Computed values

PET-OMat-S (machine-learned potential) predicts that Hf5NbN6 (space group C2/m, monoclinic) (under biaxial strain of +0.75% in the (001) plane) has an energy relative to the unstrained cell of 1.686 meV/atom and a mean in-plane stress, positive in tension of 3.122 GPa.
CHGNet 0.3.0 (machine-learned potential) gives Cr2O3S3 (space group Cmmm, orthorhombic) a lowest optical phonon at the zone centre (negative if imaginary) of -320.0 cm⁻¹.
DFT (LDA) predicts that Cd8S7Se (space group P3m1) has a formation energy of -0.7 eV per atom.
LAK predicts that ZrNiAl-type YPdAl has a density of states within about 0.2 eV of the Fermi level of 0.638 states/eV per atom.
PET-OMAD-S (machine-learned potential) gives tungsten triselenide (space group P2_1/c, monoclinic) a volume of 22 Å³ per atom.
RPBE gives ordered Ta0.5Nb0.5N (space group C2, monoclinic) (remark: doubtful: it includes the strain energy of another functional's geometry) a formation energy of -1.0 eV per atom.
DFT-PBEsol predicts that Na2ZrMoO6 (space group R3) (remark: doubtful) has a hole mass (harmonic mean over directions) of 3.880 m_e.
DFT-PBE predicts that Nb2S5 (space group I4/mmm) has a density of 2.377 g/cm³, a mean distance to the nearest neighbour of 2.334 Å, a lattice constant a of 6.492 Å, a lattice constant c of 11.47 Å and a mean distance from the S site to its 2 nearest neighbours of 2.352 Å.
PET-OMat-S (machine-learned potential) predicts that cobalt distannide (space group I4/mcm, tetragonal) (remark: without LO-TO splitting) has a highest zone-center phonon of 214 cm⁻¹.
MACE-MPA-0 (machine-learned potential) predicts that Cs6OBr4 (space group R-3c, rhombohedral) has a volume of 45 Å³ per atom.
SevenNet-l3i5 (machine-learned potential) predicts that CdSiN2 (space group P-6m2) (remark: doubtful: it includes the strain energy of another functional's geometry) has a formation energy of 1.0 eV per atom.
DFT-PBEsol predicts that TiMo (space group R-3m, rhombohedral) has a density of states within about 0.2 eV of the Fermi level of 1.238 states/eV per atom and a mean Fermi velocity of 4.202 10⁵ m/s.